Computed values

PBE0-D3(BJ) on r²SCAN+rVV10 geometries gives one He atom in hydrogenated amorphous silicon carbonitride (SiCN:H) with 39% H (modelled as Si36N22C28H54) (remark: not checked against measurements; the glass is a bond-switching model) a median permeation activation energy EP (5 cells, maximum along the most favorable pathway through the glass, measured from the free gas) of 0.09 eV and a median percolation barrier for diffusion through 5 glass cells, each measured from its deepest site of 0.13 eV.

harmonic transition-state theory on rev-vdW-DF2 predicts that the reaction SiClF* → SiCl* + F* on Co/Si-terminated CoSi(100) (remark: this method missed its lab check on barriers) has a log10(kf/s⁻¹) at 200 °C of 5.9, a log10(kf/s⁻¹) at 300 °C of 7.2, a log10(kf/s⁻¹) at 400 °C of 8.0 and a 300 °C reverse rate constant per site at unit coverages, log10(k/s⁻¹) of 8.8.

r2SCAN predicts that Co substituting for Rh at the Σ3 (111)[1-10] symmetric tilt grain boundary in CsCl-type RhAl (one solute atom per 0.61 nm²) (remark: not checked against measurements; the fracture surfaces are metastable) has a Rice-Wang embrittlement energy per solute atom, signed negative for embrittlers and positive for cohesion enhancers, solute at its lowest-energy site on either fracture surface of -0.37 eV, an areal change in separation energy caused by the solute, for the most favorable site on either fracture surface of -0.10 J/m² and a solute segregation energy to the free surface of RhAl, substitutional bulk reference, most favourable site on either fracture surface (negative favours segregation) of -0.29 eV.

RPBE-D3//r²SCAN+rVV10 gives H2O adsorbed on bare monoclinic ZrO2(001) (coverage 0.93 per nm², reacted: split into OH (on Zr) and H (on O), 1 O-H bond opened) (remark: the surface is metastable, as it has a lower form; other products may be lower) an energy change on reactive adsorption of the gas-phase molecule (negative if exothermic) of -1.94 eV.

ωB97M-V//r²SCAN+rVV10 gives trimethyl(pyrrolidino)silane adsorbed on β-Si3N4(0001) with 6.0 F and 6.0 NH per nm² (molecular adsorption, coverage 0.67 nm⁻²) (remark: not checked against measurements) an E_ads (negative for stable adsorption) of -0.63 eV.

r²SCAN (VASP) gives Si on Al's site at the coherent twin boundary on (111) in Al [Fm-3m] (remark: this method missed its lab check) a change in fault energy per 1% of sites, estimated for a dilute random solid solution of -1.5 mJ/m².

r²SCAN+rVV10 predicts that one Ar atom in BPSG with an atomic ratio B:P:Si = 3:2:14 (modeled as Si28B6P4O75) (static structure, most stable location in one simulation box, center-to-nearest-atom distance in undisturbed glass: 3.11 Å, shortest contact: Ar···O 3.14 Å) (remark: the glass is a bond-switching model) has an atoms-in-molecules (AIM) charge on argon of 0.00 e, a max. atomic displ. (host atoms) of 0.06 Å and a host strain energy of 0.01 eV.

r²SCAN + defect scattering theory predicts that an aluminum atom occupying a molybdenum lattice site (AlMo) in MoSi2 [I4/mmm] (remark: not checked against measurements; only the initial slope, as a whole at.% may add far less; may not be converged with the cell's size) has an isotropic average of the dilute-limit defect resistivity per at.% of 201 μΩ cm per at.%, a Δρ0,a/c in the dilute limit of 269 μΩ cm per at.% and a specific residual resistivity along the c axis (dilute limit) of 65.4 μΩ cm per at.%.

r2SCAN predicts that a vacancy of Si next to interstitial H in diamond cubic Si [Fd-3m] (net spin 0 μB at charge +1 and 1 μB at charge 0) (remark: the carrier changes its orbital on the way; such barriers missed their lab check, and real ones can be far lower) has an Eb (Marcus), electron capture, q = +1 of 0.73 eV, an Eb,p (classical, CC diagram, q = 0 before capture) of 0.02 eV and a hole capture barrier from Marcus theory (initial charge state 0) of 0.01 eV.

transition-state theory on rev-vdW-DF2//r²SCAN+rVV10 (no better than guessing on published processes) predicts that the initial uptake of tricarbonyl(1,3-cyclohexadiene)ruthenium after the inhibitor trimethoxy(propyl)silane (100 Pa; a layer with a one-molecule gap in each cell wherever it stays) on clean (0001) surface of ruthenium in comparison with amorphous SiO2 bearing 4.1 OH per square nanometer (P_prec = 10 Pa) (remark: this method missed its lab check on sticking probabilities; first steps on ideal surfaces, not a film's selectivity; one patch of a glass that a learned potential made; the limits are for a further step that takes 1 s or no time; the slab has a lower form; this approach missed its lab check on selectivity; uptake on Ru(0001) may be too high; uptake on SiO2 may be too low) has a minimum log10 ratio of the uptake rate on Ru(0001) to that on SiO2 at 150 °C of 5.1, a minimum log10 ratio of the uptake rate on Ru(0001) to that on SiO2 at 250 °C of 5.2, a minimum log10 ratio of the uptake rate on Ru(0001) to that on SiO2 at 350 °C of 5.3, an upper limit of log10 of the uptake rate on Ru(0001) over that on SiO2 at 150 °C of 14.5, an upper limit of log10 of the uptake rate on Ru(0001) over that on SiO2 at 250 °C of 14.6 and an upper limit of log10 of the uptake rate on Ru(0001) over that on SiO2 at 350 °C of 12.9.

DLPNO-CCSD(T)/CBS//B3LYP-D4 plus ωB97M-V/SMD solvation gives hydrolysis of Si(OH)2F–OSiH3 (a cluster mimicking SiO2) at the Si–O bond promoted by HF(aq) (3 extra explicit H2O, [etchant] = 1 M, associative pathway) (remark: this method missed its lab check; the change with temperature is unreliable) a log₁₀(k_TST/s⁻¹) per bond (80 °C, [etchant] = 1 M) of -0.2.

harmonic transition-state theory on rev-vdW-DF2 gives the reaction Ni(tmeda)* → Ni(CH3N(CH3)CH2CHN(CH3)CH3)* + H* on Ni(111) (tmeda: tetramethylethylenediamine) (remark: this method missed its lab check on barriers; the barrier may be too low, as DFT didn't follow the whole path) a log10(kf/s⁻¹) at 200 °C of -0.6, a log10(kf/s⁻¹) at 300 °C of 1.9, a log10(kf/s⁻¹) at 400 °C of 3.7 and a 300 °C reverse rate constant per site at unit coverages, log10(k/s⁻¹) of 3.6.

r²SCAN on HSE06 geometries predicts that an iron atom occupying a hafnium lattice site (FeHf) in monoclinic HfO2 [P21/c] (charge -2, spin 2, about C1 symmetry, nucleus: O with 3 Hf at 2.09 to 2.15 Å, 2.45 Å from the atom with the most spin) has a ¹⁷O quadrupole coupling constant of 1.35 MHz and an atomic spin population (Voronoi partitioning) of 0.027 electrons.

LAK on r²SCAN geometries gives a Zn atom (bonded to 4 O at 1.94 to 2.04 Å) in amorphous indium gallium zinc oxide with an atomic ratio of In:Ga:Zn = 1:3:2 (quenched structure 5, no defects) (remark: such values missed their lab check; a learned potential made the glass) a C_Q (e²qQ/h) of ⁶⁷Zn of 32.3 MHz.

optB86b-vdW on r²SCAN geometries gives vacancy-assisted magnesium migration in NiSi [Pnma] (substitutional on the Si site, paired with a Si vacancy, b < a < c setting) (remark: the same calculation in r2SCAN missed its lab check; an upper bound) an activation energy for diffusion with a frozen-in vacancy concentration of 1.44 eV.

HSE06//r²SCAN+rVV10 predicts that the removal of one surface atom as LaBr3(g) on rearranged form of hydroxylated hexagonal La2O3(0001), with OH, after replacing 5.0 OH per nm² by Br (1.20 nm² cell) (remark: not checked against measurements; a rebuilt layer, which a real surface needn't reach; an upper bound) has an E_removal (easiest site found, any ligands from the surface) of 4.59 eV.

HSE06 (relaxed in HSE06) gives interstitial O in amorphous In-Ga oxide (In:Ga = 3:1) (at a site where it rests at charge 0 as a peroxide ion, with O bonded to In at 2.09 Å, In at 2.23 Å, and O bonded to In at 2.20 Å, In at 2.22 Å) (remark: a learned potential made the glass; not checked against measurements, and a related check on crystals missed; one site in one model) a U_eff of -0.86 eV.

PBEsol predicts that randomly placed interstitial N atoms in WSi2 [I4/mmm] (12.2 per 100 lattice sites) (remark: a cell changed shape, which a film might not allow) has a d_min(N–N) of 2.40 Å, a closest N···W contact of 2.01 Å, a closest N···Si contact of 1.70 Å, a d_min(W–W) of 2.83 Å, a closest W···Si contact of 2.38 Å and a d_min(Si–Si) of 2.31 Å.

harmonic transition-state theory on RPBE//rev-vdW-DF2 gives the reaction CH3CH2C(O)CHCCHCH* + O* → CH3CH2C(O)CHCCHC* + OH* on Ir(211) a log10(kf/s⁻¹) at 200 °C, per site at unit coverages of -4.5, a log10(kf/s⁻¹) at 300 °C, per site at unit coverages of -1.5, a log10(kf/s⁻¹) at 400 °C, per site at unit coverages of 0.7 and a 300 °C reverse rate constant per site at unit coverages, log10(k/s⁻¹) of -1.6.

r²SCAN+rVV10 gives the 180° domain wall on (10-10) in wurtzite AlN (the zigzag inversion boundary IDB*, at +4% biaxial strain across the polar axis) (remark: not checked against measurements; small changes of the gap are unreliable) a theoretical E_gap (of a single domain, on the supercell's k-mesh) of 4.06 eV, a theoretical E_gap (with the walls, on the supercell's k-mesh) of 3.96 eV, a valence band maximum relative to that of a single domain of 0.06 eV and a CBM relative to the single-domain CBM of -0.03 eV.

RPBE//r²SCAN+rVV10 gives the etch step *WO2Cl + *Cl → WO2Cl2(g) (the W is an adatom, and takes Cl from the terrace) on W(110) with its terrace covered by 0.9 Cl per nm² (periodic surface cell, 1.13 nm² in area) (remark: not checked against measurements; a higher saddle may lie on the way) a barrier height above an intermediate of 0.99 eV, a reverse activation barrier relative to an intermediate of 0.14 eV and an overall activation energy with desorption included, taken as the largest climb from any state to a later one of 3.17 eV.

RPBE ΔSCF on r²SCAN+rVV10 geometries predicts that a Mo atom (bonded to 12 C) of gaseous bis(benzene)molybdenum (Mo(C6H6)2) (isolated molecule) (remark: its lab check passed, but lacked some of these elements; its calibration, in a metal, may not carry over; less sure for a transition metal in a compound) has a binding energy Eb of the molybdenum 3d5/2 level with respect to the vacuum level on a scale anchored to one measured peak of 232.45 eV.

HSE06 on r²SCAN geometries predicts that a Ga atom (bonded to 4 O; to 5 O without the defect; 2.12 Å from the defect) at an O vacancy (charge 0; the missing O was bonded to 1 In and 2 Ga; nearest metals Ga at 1.2 Å, In at 1.9 Å, Ga at 2.1 Å, Ga at 3.3 Å and Zn at 3.4 Å) in amorphous indium gallium zinc oxide with an atomic ratio of In:Ga:Zn = 2:1:2 (remark: such values missed their lab check; a learned potential made the glass; it may ionize in a larger cell; the sign means little, as η is near 1) has a nuclear quadrupole coupling constant C_Q of ⁷¹Ga of 13.3 MHz.

B2GP-PLYP-D3(BJ)//ωB97X-D3(BJ) gives the appearance of O⁺ from gaseous VO(OH)3 under electron impact (co-products: V(OH)3 + 2 e⁻) (remark: not checked against measurements) a thermodynamic threshold energy at 0 K of 20.43 eV.

scalar-relativistic Hartree-Fock gives the S–W pair (neutral atoms, isolated) (lowest electronic state found, relative to the separated-atom limit) (remark: not checked against measurements) an interatomic potential at 0.6 Å of 897.0 eV, an interatomic potential at 0.7 Å of 532.1 eV and an interatomic potential at 0.8 Å of 329.5 eV.

HSE06 ΔSCF on r²SCAN+rVV10 geometries gives a Cl atom (in BCl; bonded to B) of the adsorbed product of the step O-H* + O-BCl2* → (O)2BCl* + HCl (earlier: BCl3 binds at O-H and loses Cl as HCl) on hydroxylated α-Al2O3(0001) surface with 15.3 bridging OH groups per nm² (coverage = 0.73/nm2) (remark: its lab check passed, but had no case like this; the product may have lower forms) an EB(Cl 2p3/2) (adsorbate-free surface E_vac = 0, calibrated to one experimental line) of 204.05 eV.

ωB97M-V//ωB97X-D3(BJ) predicts that gaseous SiF2(hfac) (name: difluoro(hexafluoroacetylacetonato)silicon) (remark: not checked against measurements) has an electron affinity (adiabatic) of 2.23 eV.

rev-vdW-DF2 predicts that ZrSi2(111) surface [Cmcm] (outer planes as cut: Si2/Si/Zr/Zr at depths of 0.0/0.8/0.9/1.7 Å, axes: 3.7 × 14.8 × 3.7 Å) (remark: not checked against measurements) has a γ_surf (at mid-range chemical potentials) of 1.77 J/m², a γ_surf (Si-poor limit) of 1.79 J/m² and a γ_surf (Si-rich limit) of 1.75 J/m².

RPBE//rev-vdW-DF2 predicts that loss of one H atom from adsorbed CH3CH to the surface, forming CH2CH* and H*, on Al-terminated CuAl2(001) (θ phase) has an activation energy from the adsorbed reactant of 1.56 eV.

r²SCAN+rVV10 predicts that the etch step (*Si)SiF3 + HF(g) + H2O(g) → *SiH + H2O(g) + SiF4(g) (HF breaking the last Si-Si back bond, with H2O as the proton's relay; once the site has reacted with 2 HF) on Si0.5Ge0.5(100)-(2×1), with one H on each dimer atom (at the Si that starts bonded to F at 1.58, F at 1.59, F at 1.59 and Si at 2.33 Å, whose 2.33 Å bond breaks, 1.22 nm² cell) (remark: not checked against measurements; one random arrangement of the alloy) has an E_coads (both molecules before reaction, negative when bound) of -0.79 eV.

LAK with a full core hole on r²SCAN geometries predicts that an O atom (neighbours Ga at 1.83 Å (which has 4 O), Zn at 1.95 Å (5 O), Zn at 1.98 Å (4 O)) in amorphous InGaZnO4 (defect-free, quenched sample 8, rearranged to a lower form, 1 eV broadening, energy scale calibrated to ZnO's measured peak) (remark: not checked against measurements; a learned potential made the glass) has an O K-edge absorption cross section at the 1st of 3 peaks of 1.07 Mb, a peak absorption cross section at the oxygen K edge (2nd peak out of 3) of 0.55 Mb and an O K-edge absorption cross section at the 3rd of 3 peaks of 0.49 Mb.

LAK + Landauer transport gives Cl at the Σ3 (112)[1-10] symmetric tilt grain boundary (coherent twin) in bcc Mo (substituting for Mo, 8.22 solute atoms per nm²) (remark: the same calculation in r2SCAN missed its lab check on pure metals' clean boundaries; the solute changed the boundary's structure) an added area-specific resistance vs. the undoped boundary of 0.439 fΩ m², a specific resistance of 1.11 fΩ m², an electron reflection coefficient R (mean) of 56.0 % and an area-normalised Landauer conductance, G/A of 0.5063 ×10¹⁵ S/m².